B2GP-PLYP-D3(BJ)//ωB97X-D3(BJ) predicts that dissociative ionization of gaseous W(PF3)2 by electron impact to give W(PF3) + PF3⁺ + 2 e⁻ (remark: not checked against measurements; a ground state's spin is unsure) has a thermodynamic threshold (T = 0 K) of 13.29 eV.

B2GP-PLYP-D3(BJ)//ωB97X-D3(BJ) predicts that the gas-phase dissociative electron attachment e⁻ + SiCl2(thf) → SiCl2⁻ + THF (thf: tetrahydrofuran) (remark: not checked against measurements) has a thermodynamic threshold (T = 0 K) of -0.32 eV.

B2GP-PLYP-D3(BJ)//ωB97X-D3(BJ) predicts that the fragmentation of gaseous Ga(NH2)2 into Ga(NH2) and NH2⁻ upon electron capture (remark: not checked against measurements) has a thermodynamic threshold (T = 0 K) of 0.99 eV.

B2GP-PLYP-D3(BJ)//ωB97X-D3(BJ) predicts that dissociative ionization of gaseous W(NH3) to W + NH3⁺ + 2 e⁻ by electron impact (remark: not checked against measurements; a ground state's spin is unsure) has a thermodynamic threshold (T = 0 K) of 11.25 eV.

r²SCAN-D4//ωB97X-D3(BJ) gives the process e⁻ + CF3CH2CH3 → CF3⁻ + C2H5 (DEA, gas phase) (parent molecule: 1,1,1-trifluoropropane) (remark: not checked against measurements) a thermodynamic threshold (T = 0 K) of 2.42 eV.

CCSD(T)//ωB97X-D3(BJ) gives the gas-phase ion-pair dissociation e⁻ + SnHI3 → SnHI2⁺ + I⁻ + e⁻ (remark: not checked against measurements) a thermodynamic threshold (T = 0 K) of 7.08 eV.

r²SCAN-D4//ωB97X-D3(BJ) predicts that e + MoO(OH) → O + Mo(OH)+ + 2e (dissociative ionization, gas phase) (remark: not checked against measurements) has a thermodynamic threshold (T = 0 K) of 14.44 eV.

PBE0-D3(BJ)//ωB97X-D3(BJ) predicts that the gas-phase ion-pair formation e⁻ + GaCl(OiPr) → GaCl⁻ + OiPr⁺ (rearranged) + e⁻ (remark: not checked against measurements) has a thermodynamic threshold (T = 0 K) of 6.88 eV.